Formula	Symmetry	System	Theory	Remark	Result
cubic boron arsenide	F-43m, No. 216	hydrogen–arsenic defect pair (H$_\text{i}$–As$_\text{B}$), charge 0, C3v symmetry, local vibrational mode: the highest of 2, mainly a stretch of As-H	DFT (r2SCAN)	-	change in harmonic wavenumber upon deuteration at the defect's H site -540.2 cm^-1; ν(H)/ν(D) (harmonic, H → D at the defect) 1.408
Ir substituting for one Ni atom at a depth of 4.3 Å in Al-terminated NiAl(100)	-	-	RPBE on rescaled rev-vdW-DF2 geometries	the same calculation in rev-vdW-DF2 missed its lab check on pure metals; the clean slab may be magnetic	E$_f$(Ir_Ni) vs. solid Ir and FM bulk Ni -0.48 eV
elementary step IrH(PF$_3$)$_4$* → IrH(PF$_3$)$_3$* + PF$_3$* over Ir(111) in the presence of 5.6 preadsorbed CO species per nm²	-	1.61 nm² cell	r2SCAN+rVV10//rev-vdW-DF2	this method puts whole depositions too far uphill; an adsorbed state may be short-lived	energy of reaction with all species adsorbed separately -3.47 eV
baddeleyite-type hafnium oxide	-	interstitial fluorine, charge -1, no free-carrier scattering, averaged over directions	r2SCAN + T-matrix and Boltzmann transport	this method missed its lab check on dopants that give free carriers; the defect's scattering is probably a little low; the host's anharmonic force constants fit less well than usual	lattice thermal conductivity κ$_L$ (300 K, 1e17 defects/cm³) 13.0 W/(m·K); κ$_L$ at 300 K with 1 × 10¹⁸ defects/cm³ 13.0 W/(m·K); lattice heat conductivity for 1 × 10¹⁹ defects per cubic centimeter at 300 K 12.6 W/(m·K); phononic thermal conductivity at 300 K with 1 × 10²⁰ defects per cubic centimeter 10.4 W/(m·K); 300 K lattice thermal conductivity at a defect density of 1E21 cm-3 5.46 W/(m·K)
polar Pca2₁ phase of HfO$_2$ with 12.5 cat.% Al and 6.25 cat.% W	-	stress-free, one quasi-random Hf26Al4W2O64 cell	DFT-PBEsol	-	average low-frequency dielectric constant at constant strain 25.8; clamped static relative permittivity along a (long axis) 20.1; low-frequency dielectric constant along [010], clamped cell 29.0; static dielectric constant parallel to the polarization axis c at constant strain 28.4
protonolysis reaction HfCl$_3$F(g) + HF(g) → HfCl$_2$F$_2$(g) + HCl(g)	-	-	ωB97X-D3(BJ)	-	ΔS‡ (298 K, 1 bar, singlet path, vs. separated reactants) -138.4 J/(mol K); zero-point energy correction to the activation enthalpy from separated reactants (singlet pathway) -3.5 kJ/mol
SnO$_2$ with an amorphous structure	-	one Ne atom, at one cell's bottleneck, in a ring of 6 Sn and 6 O atoms, centred 1.53 Å from the nearest atom of the undisturbed glass, closest contact Ne to O 2.14 Å	rev-vdW-DF2 on r2SCAN+rVV10 geometries	not checked against measurements; a learned potential made the glass; bonds of the glass change	activation energy of permeability (peak of the lowest-barrier path across the glass, gas-phase reference) 2.57 eV; migration barrier from the lowest-energy site to the highest saddle point on the most favorable path through the glass 2.59 eV
reaction Zr(CH3O)(MeCp)2(CH3)* → Zr(cyclo[C(CH3)CHCCHCH])(CH3O)(MeCp)(CH3)* + H* on Al-terminated D023-ZrAl3(110)	-	-	harmonic transition-state theory on rev-vdW-DF2	this method missed its lab check on barriers	log10(k$_1$/s⁻¹), forward step, T = 200 °C 5.1; log10(k$_1$/s⁻¹), forward step, T = 300 °C 6.5; log10(k$_1$/s⁻¹), forward step, T = 400 °C 7.5; lg(k$_{rev}$/s⁻¹) at 300 °C, site-normalised, unit coverages 2.1; base-10 logarithm of the reactive sticking coefficient at 300 °C -2.7
a shorted capacitor of polar (Pca21) Hf0.5Zr0.5O2 (001) between O-ended IrO2(100) electrodes	-	8 cation planes thick, ordered alloy, rutile IrO2 strained to fit the film, abrupt single-domain model, polarization counted from cubic fluorite, with 1/2 O removed for each outermost cation at its top interface, polarized toward the top interface	RPBE on r2SCAN+rVV10 geometries	not checked against measurements; an electrode reconstructed; the film became distorted at an interface; the reference film became distorted at an interface; includes any change in the interface's reconstruction	ΔE vs. stoichiometric interface (ref. O$_2$, 0 K, no correction) 2.29 eV per O removed
HZO	Pc, No. 7	vacancy–lanthanum defect pair (V$_\text{O}$–La$_\text{Hf}$), polar orthorhombic phase, Hf and Zr in alternate (001) planes, charge 0, spin 1/2, on the O site with 2 Hf and 1 Zr at a mean 2.11 Å, about C1 symmetry, nucleus: Zr with 7 O at 2.04 to 2.27 Å, 3.53 Å from the atom with the most spin	DD-PBE0 on HSE06 geometries	-	quadrupolar coupling constant of ⁹¹Zr 21.4 MHz; spin density integrated over the atom's Voronoi cell 0.007 electrons
protonolysis reaction SiClI$_2$CH$_3$(g) + HI(g) → SiClI$_3$(g) + CH$_4$(g)	-	-	ωB97X-D3(BJ)	-	length of the new silicon–iodine bond in the first reaction product 2.40 Å; Mayer's bond order for the new silicon-iodine bond in the first-listed product 1.23; q_Si (Hirshfeld, product 1) 0.20 e; length of the newly formed H–C bond in the second product 1.10 Å; MBO(H–C) for the new bond in the second product 1.00
wurtzite ZnO containing 16.7 at.% manganese relative to total cations	-	stress-free, one quasi-random Zn40Mn8O48 cell, lowest unconstrained path found for polarization reversal in 48 formula units	DFT (LDA)	not checked against measurements; a structure has almost no gap, so the k-mesh may be too coarse; an electronic state is unsure	polarization reversal barrier 63.5 meV per formula unit
amorphous In-Ga-Zn oxide (In:Ga:Zn = 2:3:1)	-	In atom (bonded to 5 O; to 6 O without the defect; 2.50 Å from the defect) at an O vacancy holding one H (charge +1; as H on metal; the missing O was bonded to 2 In and 2 Ga; nearest metals In at 2.1 Å, Ga at 2.2 Å, Ga at 2.4 Å, In at 2.5 Å and Zn at 2.9 Å)	DFT (r2SCAN)	not checked against measurements; a learned potential made the glass; without the cell's charged background, about 0.2 eV higher per unit of positive charge; with the core hole its sign may differ	In 1s XPS binding energy shift (initial-state approximation) referenced to the mean of all In sites in the defect-free film 0.00 eV; initial-state ΔBE(In 1s) vs. the same atom without the defect 0.01 eV
one Zn adatom at the A step of Ni(111), the step with a square microfacet	-	-	RPBE	-	ΔE(terrace → step foot) -0.582 eV
amorphous SiO2 with 4.1 OH per nm²	-	reaction O-H* + O-AlBr2* → (O)2AlBr* + HBr (later ligand exchange; following O-H* + AlBr3 → O-AlBr2* + HBr; the grafted Al is bonded to one O and one OH of the surface), 1.45 nm² cell	transition-state theory on RPBE//r2SCAN+rVV10	r2SCAN+rVV10 missed its lab check on barriers; one patch of a glass that a learned potential made; the products lie above the transition state	decadic logarithm of the kinetic constant for passing over the barrier, k in s⁻¹, at 100 °C -2.2; decadic logarithm of the kinetic constant for passing over the barrier, k in s⁻¹, at 200 °C 1.2; decadic logarithm of the kinetic constant for passing over the barrier, k in s⁻¹, at 300 °C 3.3; decadic logarithm of the kinetic constant for passing over the barrier, k in s⁻¹, at 400 °C 4.9
α-alumina	R-3c, No. 167	substitutional silver on the aluminum site, charge +1, spin 1/2, about C1 symmetry, nucleus: Ag with 6 O at 1.96 to 2.12 Å, part of the defect and with the most spin	PBEsol on HSE06 geometries	-	spin density integrated over the atom's Voronoi cell 0.324 electrons